At the DFT-PBEsol level, the (010) facet of Cu2SiTe3 (No. 9) (slab thickness = 18.7 Å) shows an average nearest-neighbor distance of 2.519 Å, a distance between the top and bottom atomic planes of the slab of 17.01 Å and a shortest interatomic distance d_min of 2.476 Å.
At the rVV10 level, Cu2Sb2Se5 (No. 12) (remark: without LO-TO splitting) shows an ω_max(Γ) of 205 cm⁻¹.
According to DFT (r2SCAN), neutral Si_Co (next to 8 Si) in Co3MoSi5 (No. 119) (calculated in a cell of 36 atoms) has a density of states within about 0.4 eV of the Fermi energy of 0.311 states/eV per atom.
According to DFT (r2SCAN), neutral N_i in AuPt5Mg6 (No. 10) (24-atom supercell, elemental reference states) has an energy of formation of 1.47 eV.
According to hybrid DFT (HSE06), a neutral Fe-on-Al antisite (site 2 of 2) in LaFeAl2O6 (R3) (40-atom cell, from the pure elements) (remark: not the ground state; doubtful: it includes the strain energy of another functional's geometry) has an energy of formation of 3.70 eV.
According to PBEsol+DMFT, Ga_Zn (next to 12 Zn) in Zn7V (No. 225) (1/28 substitution) has a largest lasting magnetic moment of any d shell in the paramagnetic regime of 1.621 μB and a max. d-shell μ_inst of 2.553 μB.
At the OFR2 level, neutral Va_Y in Sn3Y2Sb (No. 141) (24-atom supercell, elemental reference states) (remark: doubtful: it includes the strain energy of another functional's geometry) shows an energy of formation of 3.62 eV.
At the DFT-PBEsol level, neutral Mn_Al in AlGaMn (No. 131) (calculated in a cell of 24 atoms) (remark: doubtful: two programs disagree under PBEsol) shows a net spin magnetisation per cell of 11.9 μB.
According to rev-vdW-DF2, Bi substituting for Ge (next to 2 S and 1 Se) in SnGeSSe (Pm) (25% Bi) has a theoretical highest occupied to lowest unoccupied eigenvalue gap of 0.000 eV.
According to DFT-PBEsol, a sheet of W2SnS4Se2 (remark: doubtful) has an electron affinity of 5.11 eV.
According to BEEF-vdW, neutral Al_Sb (site 2 of 2) in AlGa5N3Sb3 (No. 8) (36-atom supercell, elemental reference states) (remark: doubtful: it includes the strain energy of another functional's geometry) has an energy of formation of 1.30 eV.
At the BEEF-vdW level, the (110) facet of CoRhMnTi (No. 216) (slab thickness = 6.3 Å) shows a density of states within about 0.2 eV of the Fermi energy of 0.774 states/eV per atom, a spin polarization near the Fermi level of -8.74 % and a largest local spin magnetic moment μ_spin of 3.707 μB.
According to AFQMC, LiAlO2 (R3m) has a cohesive energy (E_coh) of 5.407 eV atom⁻¹.
According to hybrid DFT (HSE06), the (110) facet of Ga2NiCa (No. 63) (slab thickness = 7.4 Å) (remark: doubtful: it includes the strain energy of another functional's geometry) has a surface energy per unit area of 1.16 J/m^2.
At the DFT (r2SCAN) level, Al5CoIr4 (No. 123) shows a C13 of 162.7 GPa, a C33 of 349.4 GPa, a C44 of 145.5 GPa, a largest local spin magnetic moment μ_spin of 0.794 μB, a polycrystalline Poisson's ratio ν (Hill average) of 0.261 and a longitudinal wave velocity of the polycrystalline aggregate of 5.797 km/s.
According to DFT-PBEsol, the (010) surface of CoRhAs2 (P21/m) (7.0 Å film) has a theoretical E_gap of 0.00 eV.